With B3LYP-D4/C-PCM with no outer waters, we obtain for the aqueous species TaF₂(OH)₄⁻ (S = 0 state in an octahedral environment) a minimum Ta–F bond length of 1.972 angstrom, a Ta–F bond length (max) of 1.983 angstrom, a shortest tantalum–hydroxide bond length of 1.960 angstrom and a maximum Ta–OH bond distance of 1.994 angstrom.
With B3LYP-D4/C-PCM with no outer waters, we obtain for [TaF₃(OH)₂(H₂O)] (solvent: water) (S = 0 state in an octahedral environment) a minimum Ta–F bond length of 1.912 angstrom, a Ta–F bond length (max) of 1.955 angstrom, a shortest tantalum–hydroxide bond length of 1.873 angstrom, a maximum Ta–OH bond distance of 1.928 angstrom and a Ta–Ow bond distance of 2.214 angstrom.